Computed values

When a neutral Hf-on-Pd antisite (site 3 of 4) in LaHf2Pd9 (space group P4/mmm) (24-atom cell, from the pure elements) is calculated with PBEsol, the E_form is 2.35 eV.
When the (100) face of HfCrN (space group No. 129) (9.3 Å thick film) is calculated with LDA (remark: doubtful), the magnetic moment is 0.13 μB/atom.
We ran PBEsol on the (100) face of LaRuFeP2 (space group No. 119) (5.9 Å thick film) and found that its theoretical bandgap energy is 0.00 eV.
When the (100) surface of Fe2PdNi2 (space group P4/mbm) (10.1 Å film) is calculated with r2SCAN, the magnetic moment is 1.60 μB/atom.
When the (100) surface of TiSiO4 (space group P-421m) (8.7 Å film) is calculated with HSE06, the VBM depth below vacuum is 8.82 eV.
When a 2D sheet of BiInSb2Te6 (space group No. 6) (1-layer slab) is calculated with SevenNet-0+D3(BJ) (machine-learned potential), the cleavage energy E_cl is 0.44 J/m^2.
When an iron-on-cobalt substitution (Fe_Co) (site 3 of 3) in RuCo6 (space group No. 166) (16.7% Fe substitution) is calculated with SOGGA, the N(E) within ~0.4 eV of E_F is 1.296 states/eV per atom, the spin polarization near the Fermi level is -36.58 %, the net μ_spin per cell is 9.964 μ_B and the largest local spin magnetic moment μ_spin is 2.437 μ_B.
When a lead-on-antimony substitution (Pb_Sb) in Zr5FeSb3 (space group No. 193) (on 1 of 12 sublattice sites) is calculated with PBEsol, the N(E) within ~0.4 eV of E_F is 0.737 states/eV per atom and the spin polarization near the Fermi level is -3.51 %.
When CaYPt2 (space group P4/mmm) is calculated with PBEsol, the lowest zone-centre optic mode frequency (negative when imaginary) is 74.01 cm⁻¹.
We ran HSE06 on a gallium-on-indium substitution (Ga_In) in Mg2AgInSe4 (space group No. 121) (on 1 of 5 sublattice sites) and found that its theoretical widest gap in the density of states around E_F is 2.289 eV and its theoretical HOMO-LUMO energy gap ΔE_HL is 2.289 eV.
When a neutral F vacancy in Na2TiF6 (space group P-31m) (27-atom cell, from the pure elements) is calculated with HSE06 (remark: doubtful: it includes the strain energy of another functional's geometry), the E_form is 5.08 eV.
We ran PBEsol on Cd substituting for Al (site 1 of 2) in CuAl3 (space group I4/mmm) (1 in 24) and found that its substitutional energy is 0.44 eV.